Computed values

C solute at an interstitial site of the Σ27 (1 -4 1)/(-11 -4 5) asymmetric boundary in fcc Cu, 35.4°, site ranked 3 of 65 by stability with a machine-learned interatomic potential (1 = most stable), 1.23 solute atoms/nm² / r2SCAN + Landauer transport (remark: this method missed its lab check on pure metals' clean boundaries) / impurity-induced excess boundary resistance (resistance × area): 0.104 fΩ m² / RA product: 0.271 fΩ m² / mean electron reflectivity: 23.5 % / area-normalized Landauer conductance: 0.8653 ×10¹⁵ S/m²
interstitial F impurity at the asymmetric Σ75 grain boundary (3 -4 0)/(2 -11 10) of bcc Mo, misorientation angle 52.2°, site ranked 16 of 129 by stability with a machine-learned interatomic potential (1 = most stable), 0.67 solute atoms/nm² / r2SCAN + Landauer transport (remark: this method missed its lab check on pure metals' clean boundaries) / impurity-induced excess boundary resistance (resistance × area): 0.013 fΩ m² / RA product: 0.958 fΩ m² / mean electron reflectivity seen from the (3 -4 0) grain: 53.4 % / mean electron reflectivity seen from the (2 -11 10) grain: 52.6 % / area-normalized Landauer conductance: 0.5535 ×10¹⁵ S/m²